DFT results

Si(001)-(2×1):H surface with SB steps of the rebonded type, bare only at the reaction site, reaction SiH3CH3(g) → SiH2CH3* + H* (dissociative adsorption) at the two atoms of the upper terrace's last dimer (bare Si and bare Si), 4.73 nm² surface cell; r²SCAN+rVV10; transition-state interatomic distance of the Si–Si bond made in the reaction: 2.94 Å; d(H–Si) at the TS (bond formed): 1.61 Å; d(Si–H) at the TS (bond cleaved): 1.68 Å; lower bound on the imaginary vibrational wavenumber of the transition state: 120 cm^-1
α-quartz O2Si, As(Si)-Mg(Si) complex, q = -1; r2SCAN (remark: such values missed their lab check); O 1s binding energy shift relative to defect-free bulk in the initial-state approximation (single atom 0.8 Å from the defect centre): -0.67 eV; O 1s binding energy shift relative to defect-free bulk in the initial-state approximation (single atom 2.3 Å from the defect centre): -3.11 eV; O 1s binding energy shift relative to defect-free bulk in the initial-state approximation (single atom 2.4 Å from the defect centre): 0.55 eV; initial-state O 1s core-level binding-energy shift relative to the perfect crystal (single atom 2.8 Å from the defect center, lower value of the 2 inequivalent sites at that distance): -3.22 eV; initial-state O 1s core-level shift (CLS, binding-energy scale) from pristine bulk for one atom in the shell 2.8 Å from the defect center, higher in value of the shell's 2 site classes: 0.61 eV; initial-state O 1s core-level binding-energy shift relative to the perfect crystal (single atom 3.0 Å from the defect center, lower value of the 2 inequivalent sites at that distance): -3.19 eV
hydrolytic B-O cleavage of B(OH)F-OSi(OH)3 (a cluster representing borosilicate glass) by liquid water, neat H₂O, associative path, 3 added explicit H₂O; LC-ωPBE-D3(BJ)/SMD//B3LYP-D4 (remark: this method missed its lab check); ΔG of the reactant complex vs. separated reactants (25 °C): 9.0 kJ mol⁻¹; G(TS1) − G(separated reactants) for B–O formation at 25 °C: 25.5 kJ mol⁻¹; relative Gibbs energy of intermediate 1 (adduct, 25 °C, separated reactants = 0): -0.3 kJ mol⁻¹; ΔG(IM2) relative to isolated reactants (adduct, T = 25 °C): 6.8 kJ mol⁻¹; G(INT3, adduct) − G(separated reactants) at 25 °C: 18.4 kJ mol⁻¹; ΔG(isolated reactants → B–O cleavage TS4) at 25 °C: 33.1 kJ mol⁻¹
N on O's site in amorphous InGaZnO4 (cooled at 3 K/ps), at an O site originally bonded to Ga at 1.84 Å, In at 2.06 Å, In at 2.12 Å; HISS (remark: a learned potential made the glass; not checked against measurements, and a related check on crystals missed; a single hole may be bound too weakly; one site in one model); effective correlation energy U: 0.65 eV
rutile phase of TiO2, (100) film strained 50% of the way to the lattice of RhO2, space group Pnn2; r²SCAN+rVV10 (remark: not checked against measurements); VBM O fraction: 0.99; Ti contribution to the conduction band minimum: 0.96
clean Pt(111), reaction Mo(NtBu)2(NMe2)2 → Mo(NtBu)2(NMe2)* + NMe2* (Mo(NtBu)2(NMe2)2 = bis(tert-butylimido)bis(dimethylamido)molybdenum), surface cell area 1.07 nm², p = 10 Pa; transition-state theory on rev-vdW-DF2//r²SCAN+rVV10 (remark: this method missed its lab check on sticking probabilities; its electronic state is in doubt; the product can fall back, so it assumes a further step that takes 1 s; the saddle may be that of another motion); log₁₀ of the net reaction rate per surface site (s⁻¹) at 150 °C, side reactions ignored: 2.9; log₁₀ of the net reaction rate per surface site (s⁻¹) at 250 °C, side reactions ignored: 2.5; log₁₀ of the net reaction rate per surface site (s⁻¹) at 350 °C, side reactions ignored: 2.2; log₁₀ of the net reaction rate per surface site (s⁻¹) at 450 °C, side reactions ignored: 1.6
Fe_Hf point defect in suspended monolayer 1T-HfS2; r²SCAN+rVV10 + spin-orbit coupling (remark: such values missed their lab check); (+1/+2) defect level above the top of the valence band: -0.99 eV; (+1/+2) defect level below the bottom of the conduction band: 2.55 eV; ε(+2/+1) vs. vacuum: -7.63 eV; (0/+1) defect level above the top of the valence band: -0.06 eV; (0/+1) defect level below the bottom of the conduction band: 1.62 eV; ε(+1/0) vs. vacuum: -6.70 eV
Cu2O(100) with 5.6 bridging OH per nm² (a model of copper's native oxide), carrying the product of Mo(CO)6 → Mo(CO)5* + CO, reaction Mo(CO)5* + H2 → Mo(CO)4(H2)* + CO, 1.43 nm² supercell; HSE06-D3(BJ)//r²SCAN+rVV10 (remark: not checked against measurements; a lower path may exist; the ligand could probably leave far faster unaided); activation barrier relative to the adsorbed state: 1.38 eV; transition-state energy referenced to the reactants at infinite separation: 1.27 eV
Ru(0001), with a quarter layer of O in hcp hollows (2×2), surface Ru atom (bonded to H, O and 9 Ru; 1.1 Å below the adsorbate-free surface's top heavy atom) beside the adsorbed product of the step NH3 → NH2* + H* (NH3 dissociates at a bond to H), coverage 0.99 per nm²; r²SCAN+rVV10 (remark: the product may have lower forms); Ru-H bond distance: 1.95 Å; Ru-O bond distance: 2.01 Å; minimum Ru–Ru bond length: 2.54 Å; maximum Ru–Ru bond length: 2.86 Å
bare TiN(100), WOCl4 adsorbed, 1.16 nm² cell, gas at 10 Pa; transition-state theory on rev-vdW-DF2//r²SCAN+rVV10 (remark: not checked against measurements); log10(equilibrium coverage) of the molecularly adsorbed species at 250 °C, as a fraction of sites and with reactions neglected: 0.0
dissociation of adsorbed CH3N(CH2)CH2CN(CH)CH3 into adsorbed CH3N(CH)CH2CN(CH)CH3 and H on the Al/Co-terminated CoAl(110) surface; r²SCAN+rVV10//rev-vdW-DF2 (remark: not checked against measurements; the slab's lower magnetic state isn't used); reaction energy for separately adsorbed reactants and products: -0.12 eV
amorphous In-Ga-Zn-O (In:Ga:Zn = 2:1:1), In atom (bonded to 6 O; 3.38 Å from the defect) at interstitial H (charge -1; as H on metal; nearest metals In at 1.8 Å, Zn at 1.9 Å, Zn at 1.9 Å, Zn at 2.3 Å and Ga at 3.2 Å); HSE06 on r²SCAN geometries (remark: such values missed their lab check, which had only other elements; a learned potential made the glass; usually not the lowest form at this charge); ¹¹⁵In quadrupolar coupling constant C_Q: -111 MHz
GaN (space group P63mc) doped with 2.7×10²¹ cm⁻³ Te (6.25% of the N sublattice), periodic dopants in charge state q = 0, undoped lattice parameters from r2SCAN, w/o SOC; HSE06 on r²SCAN geometries (remark: not checked against measurements; its carriers are neither clearly free nor bound; the valence band edge is ill-defined); mean energy of the Te p level in the valence band (above the valence band edge): -0.11 eV; bottom of the Te p level in the valence band (above the valence band edge): -0.23 eV; top of the Te p level in the valence band (above the valence band edge): -0.07 eV; filling of the Te p level in the valence band: 100 %; share on Te of the Te p level in the valence band: 35 %
first saddle point along the path for aqueous-phase Si–N cleavage by NH2O⁻ in a Si(OH)3–N(SiH3)2 cluster representing silicon nitride, 3 further explicit waters, etchant at 1 mol/L, associative path; at this point: Si-O forms; ωB97M-V/SMD//B3LYP-D4; Si(central)–N(leaving) Wiberg index: 0.69; charge of the central Si in Knizia's intrinsic atomic orbital scheme: 1.84 e; intrinsic atomic orbital (IAO) charge of the departing nitrogen: -1.34 e; Wiberg bond index of the forming Si–O bond: 0.18
single Ru adatom on a 1-ML pseudomorphic Pd overlayer on Cu(100); transition-state theory on PBEsol with r²SCAN+rVV10's prefactor (remark: not checked against measurements; the adatom is metastable, as it's lower once it enters or rearranges the surface; the adatom is partly embedded, or the surface buckles under it; probably depends on the cell's size; the added element's arrangement is assumed; the prefactor is assumed, and may be tenfold off); site-exchange rate per path with a top-layer atom, 25 °C: 0.035 s⁻¹; site-exchange rate per path with a top-layer atom, 100 °C: 23 s⁻¹; site-exchange rate per path with a top-layer atom, 250 °C: 37000 s⁻¹; site-exchange rate per path with a top-layer atom, 400 °C: 2.2e+06 s⁻¹
the gas-phase dissociative electron attachment e⁻ + SnMe3(NMe2) → SnMe3 + NMe2⁻; r²SCAN-D4//ωB97X-D3(BJ) (remark: not checked against measurements); thermodynamic energy threshold E_thr at 0 K: 2.02 eV
3C-SiC (F-43m) with Ge on 3.7% of the C sites (1.8×10²¹ cm⁻³), periodic array of neutral dopants, at the undoped r2SCAN lattice; r2SCAN (remark: not checked against measurements); ⟨Δa/a⟩ expected on full cell relaxation: 1.037 %; lattice strain Δa/a0 normalised by the number of dopant atoms per unit volume: 5.79 Å³; calculated strain-only band gap change ΔEg on doping: 0.020 eV
a-HfO2 (6.7 OH/nm²), reaction [C2H5O]* + HfI4 → I* + [C2H5O]HfI3 at a full inhibitor layer of ethanol (bound by EtOH + OH* → C2H5O* + H2O; 5.9 per nm²), less one molecule per cell,, 1.19 nm² supercell; HSE06-D3(BJ)//r²SCAN+rVV10 (remark: not checked against measurements; in the adsorbed product the ligand only bridges to the surface; one patch of a glass that a learned potential made); reaction energy to the adsorbed products, relative to the separated reactants: -1.96 eV
Sr-doped polar orthorhombic HfO2 (Pca2₁) with Sr on 6.25% of cation sites and charge-compensating vacancies on 3.12% of O sites, fully relaxed Hf30Sr2O62 supercell, one special quasi-random structure; LDA (remark: not checked against measurements); bulk modulus K (VRH): 213 GPa; shear modulus (Voigt–Reuss–Hill average): 103 GPa
beta-Ga2O3 (C2/m), Sr on Ga's site, charge -1, on the Ga site with 6 O at 1.94 to 2.07 Å, atom: Ga with 4 O at 1.78 to 1.86 Å, 3.4 Å from the defect; PBEsol ΔSCF on r²SCAN geometries (remark: such values missed their lab check, which had only other elements); Ga 2p BE shift referenced to the same crystallographic site in the pristine host: -0.48 eV; Ga 2p XPS chemical shift vs. the mean of all gallium sites in the defect-free crystal: -0.42 eV
the aqueous conversion of [Cu(C2H4NO2)(H2O)] (distorted T-shaped, singlet, ligand bound by 1 amine N and 1 carboxyl O) to [Cu(C2H4NO2)(H2O)3] (seesaw, singlet, ligand bound by 1 amine N), balanced by liquid water; ligand, in any protonation state: glycinate; ωB97M-V/SMD//B3LYP-D4 with no outer waters (remark: not checked against measurements); standard free energy change ΔG° at 25 °C: 24.8 kJ mol⁻¹
gas-phase dissociative ionization e⁻ + Hdmpd → (CH3)2CCHCCH2 + CH3⁺ + 2 e⁻, parent molecule: 2,4-dimethyl-1,3-pentadiene; PBE0-D3(BJ)//ωB97X-D3(BJ); thermodynamic energy threshold E_thr at 0 K: 13.50 eV
amorphous In-Ga-Zn-O (In:Ga:Zn = 1:1:4), Zn atom (bonded to 4 O; 3.37 Å from the defect) at an O vacancy holding one H (charge +1; as H on metal; the missing O was bonded to 1 Ga and 3 Zn; nearest metals Ga at 1.7 Å, Zn at 1.9 Å, Zn at 2.5 Å, Zn at 2.6 Å and Zn at 3.2 Å); HSE06 on r²SCAN geometries (remark: such values missed their lab check; a learned potential made the glass; includes a lasting rearrangement of the glass; the sign means little, as η is near 1); ⁶⁷Zn quadrupole coupling C_Q (eQV_zz/h): -16.1 MHz
electron-attachment-induced SH loss from gas-phase As(SH)2 giving As(SH)⁻; r²SCAN-D4//ωB97X-D3(BJ) (remark: not checked against measurements); thermodynamic energy threshold E_thr at 0 K: 1.27 eV